First-principles data

At the r2SCAN ΔSCF on r2SCAN+rVV10 geometries level, a surface Hf atom (bonded to 6 O, and to C of the adsorbate; 3.1 Å below the adsorbate-free surface's top heavy atom; one of 2 alike) beside intact adsorbed CH2 on amorphous HfO2 bearing 6.7 OH groups per square nanometer (coverage 0.84 per nm²) (remark: its lab check passed, but had no case like this; one small patch, and a learned potential made the glass; at best metastable, as a reacted form is lower; a bond of the surface opens; less sure for a transition metal in a compound) shows a XPS chemical shift of Hf 4f7/2 from the substrate component of 0.18 eV, a Hf 4f7/2 core-level shift excluding final-state screening, relative to the same line of the substrate of 0.15 eV and a relaxation contribution to the Hf 4f7/2 chemical shift with respect to the substrate peak of 0.03 eV.

At the r2SCAN ΔSCF on r2SCAN+rVV10 geometries level, a Hf atom (in a molecule with no bond to the surface; bonded to 12 C) of intact adsorbed HfCp2Me2 on amorphous Al2O3 bearing 7.2 OH groups per square nanometer (coverage 0.90 per nm²) (remark: not checked against measurements; one small patch, and a learned potential made the glass; the surface is metastable, as it has a lower form; less sure for a transition metal in a compound) shows a core-level Hf 4f7/2 binding-energy shift (relative to Hf bonded to 12 C in gaseous HfCp2Me2) of -0.64 eV, an initial-state part of the Hf 4f7/2 shift (relative to Hf bonded to 12 C in gaseous HfCp2Me2) of 0.06 eV and a final-state (screening) part of the Hf 4f7/2 shift (relative to Hf bonded to 12 C in gaseous HfCp2Me2) of -0.70 eV.